We ran r2SCAN ΔSCF on B on Si's site next to interstitial Li in α-quartz SiO2 (P3221) (charge 0, atom: B with 4 O at 1.44 to 1.52 Å and 1 Li at 2.42 Å, part of the defect) (remark: such values missed their lab check, which had only other elements) and found that its core-level B 1s binding-energy shift (relative to B on Si's site at charge -1) is 1.36 eV, its initial-state part of the B 1s shift (relative to B on Si's site at charge -1) is 1.40 eV and its final-state (screening) part of the B 1s shift (relative to B on Si's site at charge -1) is -0.04 eV.

We ran r2SCAN ΔSCF on a vacancy of N in BN (F-43m) (charge +1, atom: B with 3 N at 1.52 Å, 1.7 Å from the defect) (remark: such values missed their lab check, which had only other elements) and found that its core-level B 1s binding-energy shift (relative to the perfect crystal) is 0.22 eV, its initial-state part of the B 1s shift (relative to the perfect crystal) is 1.06 eV and its final-state (screening) part of the B 1s shift (relative to the perfect crystal) is -0.84 eV.

We ran PBEsol ΔSCF on r2SCAN geometries on B on Si's site next to O on C's site in 4H-SiC (P63mc) (4H polytype, charge +1, on the Si site with 4 C at 1.88 to 1.89 Å and the C site with 4 Si at 1.88 to 1.90 Å, atom: B with 3 C at 1.63 Å, part of the defect) (remark: such values missed their lab check, which had only other elements) and found that its core-level B 1s binding-energy shift (relative to B on Si's site at charge -1) is 1.15 eV.

We ran HSE06 ΔSCF on r2SCAN+rVV10 geometries on a B atom (in B2H6; bonded to 3 H, and to N of the surface) of reacted B2H6 (rearranged) on amorphous Si3N4 with 4.3 NH2 and 4.3 NH per nm² (coverage 0.86 per nm²) (remark: not checked against measurements; one small patch, and a learned potential made the glass; the surface is metastable, as it has a lower form; other products may be lower) and found that its core-level B 1s binding-energy shift (relative to B bonded to 4 H and B in gaseous B2H6) is -3.46 eV.

We ran RPBE ΔSCF on r2SCAN+rVV10 geometries on a B atom (bonded to 3 C, and to O of the surface) of intact adsorbed BMe3 on Ru(0001), with a quarter layer of O in hcp hollows (2×2) (coverage 0.99 per nm²) (remark: not checked against measurements) and found that its core-level B 1s binding-energy shift (relative to B bonded to 3 C in gaseous BMe3, after adding the adsorbate-free surface's work function) is -2.65 eV.

When a B atom (bonded to 3 C, and to 3 Rh of the surface) of intact adsorbed BMe3 on clean Rh(111) (coverage 1.01 per nm²) is calculated with PBEsol ΔSCF on r2SCAN+rVV10 geometries (remark: not checked against measurements), the core-level B 1s binding-energy shift (relative to B bonded to 3 C in gaseous BMe3, after adding the adsorbate-free surface's work function) is -1.88 eV.